Calculated properties

[HSE03] intermetallic Pd2In3 (space group P-3m1, No. 164), biaxially strained by -2.4% in the (0001) plane, cell otherwise fixed: N(E) within ~0.2 eV of EF = 0.237 states/eV per atom
[LDA] YNiC2 (yttrium nickel carbide) (space group Amm2, No. 38): N(E) within ~0.2 eV of EF = 0.326 states/eV per atom, Fermi-surface average of vF = 3.478 10⁵ m/s
[r2SCAN] RbCO3 (space group R-3c, No. 167) (remark: doubtful: the average over energy may be far from the value at the Fermi level itself, and can even change the other way): N(E) within ~0.2 eV of EF = 1.104 states/eV per atom
[AM05] Cu7Ge (copper germanide) (space group Fm-3m, No. 225), +2.25% [110]/[001] shear strain: N(E) within ~0.2 eV of EF = 0.264 states/eV per atom, strain energy per atom = 2.076 meV per atom, shear stress τ = 2.338 GPa
[PBEsol] SnGe3 (space group P-4m2): N(E) within ~0.2 eV of EF = 0.057 states/eV per atom
[HSE12s+SOC] TaSi3CGe3 (space group R3m, No. 160): N(E) within ~0.2 eV of EF = 0.177 states/eV per atom
[r2SCAN-L] NbW3C2N2 (space group Pmm2, No. 25): N(E) within ~0.2 eV of EF = 0.268 states/eV per atom
[PBEsol] CuAl3 (space group C2/c): N(E) within ~0.2 eV of EF = 0.347 states/eV per atom
[r2SCAN+D3(BJ)] HfSn2Te6 (hafnium tin telluride) (space group R-3, No. 148), under 2 GPa: N(E) within ~0.2 eV of EF = 0.587 states/eV per atom
[r2SCAN] Cr7Ge (chromium germanide) (space group Pm-3, No. 200), biaxial ε∥ = +0.5%, (001) plane: N(E) within ~0.2 eV of EF = 0.766 states/eV per atom, strain energy per atom = 1.011 meV per atom, average in-plane stress (σxx + σyy)/2 (tensile > 0) = 2.715 GPa
[v2-sregTM] ZrMo2S3Te3 (space group P3m1, No. 156): N(E) within ~0.2 eV of EF = 0.458 states/eV per atom
[r2SCAN] intermetallic Zr2VAl3 (space group R-3m, No. 166), uniaxially strained by -1.2% along [0001]: N(E) within ~0.2 eV of EF = 0.745 states/eV per atom, spin polarization around the Fermi energy = -3.74 %, largest local magnetic moment (spin contribution) = 1.238 μB, strain energy per atom = 1.633 meV per atom, σ_uniaxial (tensile > 0) = -2.470 GPa
[MS-PBEl] Ta4CN (space group C2/m, No. 12): N(E) within ~0.2 eV of EF = 0.373 states/eV per atom
[r2SCAN+SOC] intermetallic MoNi5 (space group Cmmm, No. 65), under 2 GPa: N(E) within ~0.2 eV of EF = 0.868 states/eV per atom
[r2SCAN] MoAu6Al (space group P4/mmm) (remark: not the ground state): N(E) within ~0.2 eV of EF = 0.406 states/eV per atom, spin polarization around the Fermi energy = -28.06 %, largest local magnetic moment (spin contribution) = 2.705 μB
[PBEsol] TiNiSi4 (titanium nickel silicide) (space group R-3m, No. 166), uniaxially strained by +0.75% along [11-20]: N(E) within ~0.2 eV of EF = 0.354 states/eV per atom, strain energy per atom = 0.407 meV per atom, σ_uniaxial (tensile > 0) = 1.163 GPa
[PBEsol] CuZn2Si (copper zinc silicide) (space group Pmm2, No. 25): N(E) within ~0.2 eV of EF = 0.305 states/eV per atom, Fermi-surface average of vF = 9.246 10⁵ m/s, Hill shear modulus = 9.52 GPa, modulus of elasticity (Hill average) = 27.60 GPa, ħω_p (directional average) = 8.283 eV, polycrystalline Poisson's ratio ν (Hill average) = 0.450
[LDA (VWN)] intermetallic IrCuAl2 (space group Cmme, No. 67): N(E) within ~0.2 eV of EF = 0.083 states/eV per atom
[HSEsol] RbLiHgF6 (space group P312): N(E) within ~0.2 eV of EF = 0.896 states/eV per atom
[TPSS] CuSiAsSe (space group R3m, No. 160): N(E) within ~0.2 eV of EF = 0.095 states/eV per atom
[r2SCAN] GeV2C2Sn (space group P3m1, No. 156): N(E) within ~0.2 eV of EF = 0.719 states/eV per atom, spin polarization around the Fermi energy = 69.69 %, largest local magnetic moment (spin contribution) = 1.781 μB
[HISS] La2CuGaAl6 (space group P4mm) (remark: doubtful): N(E) within ~0.2 eV of EF = 0.289 states/eV per atom
[r2SCAN+D3(BJ)-ATM] In3Zn (space group Pm-3m) (remark: doubtful): N(E) within ~0.2 eV of EF = 0.367 states/eV per atom, Fermi-surface average of vF = 15.85 10⁵ m/s
[r2SCAN+SOC] intermetallic SrAgSn (space group P6_3/mmc, No. 194), using the BaAgSn cell parameters: N(E) within ~0.2 eV of EF = 0.863 states/eV per atom
[optB86b-vdW+U] GdSnN (gadolinium tin nitride) (space group P4/nmm, No. 129): N(E) within ~0.2 eV of EF = 0.511 states/eV per atom, spin polarization around the Fermi energy = 8.08 %, largest local magnetic moment (spin contribution) = 6.828 μB
[r2SCAN] TiGa (space group Cmcm): N(E) within ~0.2 eV of EF = 0.695 states/eV per atom, Fermi-surface average of vF = 4.086 10⁵ m/s, total-energy difference E − E_P4/mmm = 32.25 meV per atom
[PBEsol] Tl3BiS4 (thallium bismuth sulfide) (space group I4/mmm, No. 139): N(E) within ~0.2 eV of EF = 0.434 states/eV per atom, Hill shear modulus = 17.18 GPa, modulus of elasticity (Hill average) = 46.59 GPa, elastic stiffness constant C11 = 97.74 GPa, elastic stiffness constant C12 = 52.95 GPa, elastic stiffness constant C13 = 31.66 GPa
[HSE06] intermetallic Sr2Ca (space group I4/mmm, No. 139) (remark: doubtful: the average over energy may be far from the value at the Fermi level itself, and can even change the other way): N(E) within ~0.2 eV of EF = 0.960 states/eV per atom
[HSE06] InZr4B2Se (space group P-6m2, No. 187), using the Zr4InC2Se cell parameters: N(E) within ~0.2 eV of EF = 0.350 states/eV per atom
[r2SCAN] intermetallic PdCu2Ag (space group P4/mmm, No. 123): N(E) within ~0.2 eV of EF = 0.232 states/eV per atom, Hill shear modulus = 41.56 GPa, modulus of elasticity (Hill average) = 114.1 GPa, elastic stiffness constant C11 = 210.8 GPa, elastic stiffness constant C12 = 97.72 GPa, elastic stiffness constant C13 = 142.1 GPa
[HSE06] intermetallic NbMnFe (space group Imma, No. 74): N(E) within ~0.2 eV of EF = 0.610 states/eV per atom, Hill shear modulus = 47.34 GPa, modulus of elasticity (Hill average) = 133.8 GPa, polycrystalline Poisson's ratio ν (Hill average) = 0.413, longitudinal sound velocity vl (polycrystalline) = 5.962 km/s, vt (polycrystal) = 2.293 km/s
[N12-SX] intermetallic TiTaWAg (space group P4mm, No. 99), using the TiTaWRu cell parameters: N(E) within ~0.2 eV of EF = 0.696 states/eV per atom, Fermi-surface average of vF = 4.822 10⁵ m/s